{"compound": "Zn2LaAs2", "space_group": "P-3m1", "method": "LDA", "ΔHf [eV atom⁻¹]": -0.7}
{"compound": "Ti6BAs2", "space_group": "P-62m", "method": "r2SCAN", "remark": "doubtful", "basal-plane resistivity due to electron-phonon scattering at 300 K [micro-ohm cm]": 109.2, "e-ph resistivity at 300 K (I ∥ c) [micro-ohm cm]": 18.57, "dimensionless electron–phonon coupling λel-ph": 0.160, "electron mean free path at 300 K [nm]": 8.403}
{"compound": "La2FeZnO6", "space_group": "R-3", "method": "r2SCAN", "remark": "doubtful", "lowest optical-branch frequency at the BZ center (negative for an imaginary mode) [cm-1]": -54.83}
{"compound": "hexagonal Li3Sb", "space_group": "P63/mmc", "experimental value": "band gap 1.0 eV (hexagonal, n-type photocathode)", "method": "HSE06", "calculated Eg [eV]": 0.9}
{"compound": "CrCdInF6", "space_group": "P312", "method": "r2SCAN+SOC", "highest spin moment of any atom [μB]": 2.849, "largest magnitude of the atomic orbital moment μL [μB]": 0.026}
{"compound": "Sr2SeTe", "space_group": "P4/mmm", "method": "RPA@r2SCAN", "ΔHf [eV atom⁻¹]": -2.2}
{"compound": "HfSnTe3S", "space_group": "P-1", "method": "PET-OMat-S (machine-learned potential)", "remark": "doubtful: it includes the strain energy of another functional's geometry", "energy of mixing ΔE_mix (reference states: HfSnS4 and HfSnTe4, both in space group C2/m) [meV atom⁻¹]": -2.735}
{"compound": "GeNb2GaSb2", "space_group": "P-4m2", "method": "HSE06", "single-crystal elastic constant C33 [GPa]": 289.2, "single-crystal elastic constant C44 [GPa]": 109.4, "VRH Poisson's ratio": 0.202, "speed of sound (longitudinal, polycrystalline) [km s⁻¹]": 5.738, "polycrystalline shear wave velocity [km s⁻¹]": 3.505, "Debye temperature ΘD from the average sound velocity [K]": 433.0}